Calculated properties

DFT-r2SCAN predicts that InOSr3 (space group Pm-3m) has a formation energy of -1.5 eV/atom.